First-principles data

1. 4H-SiC in P63mc, interstitial Fe, 4H polytype, charge +2, no free-carrier scattering, 1e20 defects/cm³, averaged over directions: r²SCAN + T-matrix and Boltzmann transport (remark: this method missed its lab check on dopants that give free carriers; the defect's scattering is probably a little low) phonon thermal conductivity k_ph at 300 K for a Casimir length of 20 nm 24.0 W m⁻¹ K⁻¹, phonon thermal conductivity k_ph at 300 K for a Casimir length of 100 nm 51.8 W m⁻¹ K⁻¹, phonon thermal conductivity k_ph at 300 K for a Casimir length of 1000 nm 104 W m⁻¹ K⁻¹